Computed values

Within DD-RSH-CAM, a Sb-for-S substitution in zinc-blende cadmium monosulfide in No. 216 (remark: this method missed its lab check) is found to have a (3+/+) charge transition level above the VBM of 0.82 eV, a (3+/+) charge transition level below the CBM of 1.86 eV, a (+/0) charge transition level above the VBM of 1.20 eV, a (+/0) charge transition level below the CBM of 1.48 eV, a (0/−) charge transition level above the VBM of 1.66 eV and a (0/−) charge transition level below the CBM of 1.02 eV.